Calculated properties

YPdPtAu (Pmmm, No. 47) by r²SCAN => electrons per atom (filled shells, Au 5d) 9.6, band centre from the Fermi level (filled shells, Au 5d) -5.49 eV
Na$_6$HfF$_{12}$ (P-1, No. 2) by r²SCAN => nearest neighbours (Hf–F) 1.99 Å, nearest neighbours (F–F) 2.00 Å, nearest neighbours (Na–F) 2.16 Å
FrAgPS$_3$ (C2/m, No. 12) by HSE => calculated least direct gap 3.08 eV, calculated band gap with spin-orbit coupling 3.08 eV, calculated least direct gap with spin-orbit coupling 3.08 eV
Y$_2$Pt$_{12}$Si$_7$ (P-3, No. 147) by r²SCAN => elastic constant (C15) 0.3 GPa
KScCr$_2$O$_8$ (P-3m1, No. 164) by r²SCAN => energy above hull 0.0 meV/atom, cohesive energy 5.25 eV/atom, density 2.71 g/cm³
UMoO₅ (C2/c) by r2SCAN+U shifted to the HSE06 gap => refractive index at long wavelengths 3.40, electronic permittivity 11.6, refractive index at 589 nm 1.93, birefringence at long wavelengths 1.649, birefringence at 589 nm 1.970, onset of direct absorption at 1 per μm 0.75 eV
YCu$_6$O$_8$Cl (Fm-3m, No. 225) by r²SCAN => magnetisation 0.12 T, spin polarisation at Fermi level 97 %
ScGeTe$_4$ (Cmc2$_1$, No. 36) by r2SCAN+rVV10 => shear modulus 15.3 GPa, Young's modulus 38.4 GPa, Poisson ratio 0.26, density 5.85 g/cm³, hydrostatic bulk modulus 25.0 GPa, universal anisotropy index 0.93
Mg$_4$Pd$_2$Pt (R-3m, No. 166) by r²SCAN => states at the Fermi level per eV per atom of its element (Pd 4d) 0.12, states at the Fermi level per eV per atom of its element (Pt 5d) 0.20
CoNi$_2$ (C2/c, No. 15) by r²SCAN => mean Bader basin volume (Co) 10.4 Å³, mean Bader basin volume (Ni) 10.7 Å³
PrMn$_2$Si$_2$ (I4/mmm, No. 139) by r²SCAN => net moment without 4f moments 0.00 μB per formula unit
CaPd$_2$GeSi (P4/nmm, No. 129) by r²SCAN => reflectance (450 nm) 54 %, reflectance (550 nm) 68 %, reflectance (633 nm) 73 %, reflectance (650 nm) 75 %
Ba$_2$LaHfO$_6$ (C2/m, No. 12) by r²SCAN => log moment slope with log volume 0.44, hydrostatic bulk modulus 106 GPa
Rb$_4$CdNp$_3$O$_{12}$ (Im-3m, No. 229) by r2SCAN+U => electrons per atom (filled shells, Rb 4p) 5.9, band centre from the valence band top (filled shells, Rb 4p) -8.77 eV, electrons per atom (filled shells, Cd 4d) 9.9, band centre from the valence band top (filled shells, Cd 4d) -6.87 eV, electrons per atom (filled shells, Np 6d) 1.7, band centre from the valence band top (filled shells, Np 6d) -3.00 eV
TmCuSb$_2$ (P4/nmm, No. 129) by r²SCAN => plasma frequency 5.12 eV, rms Fermi velocity 8.78 ×10⁵ m/s, resistivity times mean free path 19.0 ×10⁻¹⁶ Ω m², lowest plasma frequency 2.47 eV, highest plasma frequency 6.02 eV, resistivity times mean free path along best axis 14.4 ×10⁻¹⁶ Ω m²
La$_4$BiSeS$_2$ (P2/m, No. 10) by r2SCAN+rVV10 => mean Bader basin volume (La) 23.6 Å³, mean Bader basin volume (Bi) 42.4 Å³, mean Bader basin volume (Se) 34.1 Å³, mean Bader basin volume (S) 29.1 Å³